{"compound": "splitting of surface-bound SiHCl3 into adsorbed SiHCl2 and one chlorine adatom on the silicon-terminated (112) face of tetragonal MoSi2 precovered with 6.5 bromine atoms per square nanometer", "system": "cell cross-section 1.24 nm^2", "method": "rev-vdW-DF2", "remark": "not checked against measurements; the surface itself rearranges; the layer rearranges into a lower form than its reference; the layer rearranges into a higher form than its reference, and a lower one may exist; the layer has a lower arrangement that the search missed", "reaction energy (each species adsorbed separately) [eV]": 0.10}